Computed values

WC gives a film with its surfaces parallel to the (001) planes of Co₂Pt (around 11 Å in thickness) a work function of 4.84 eV.